Simulation summary

Calculations on Ca5Ge3 (I4/mcm) (wavelength: 190, thickness: 10) with r2SCAN meta-GGA yield a R(190 nm) of 39 %, a −Re(ε)/Im(ε) at a wavelength of 190 nm of 0.43, a L* of 76, a colour coordinate a* of -8, a b* (yellowness/blueness) of -3 and a chroma in the L*a*b* color space of 9.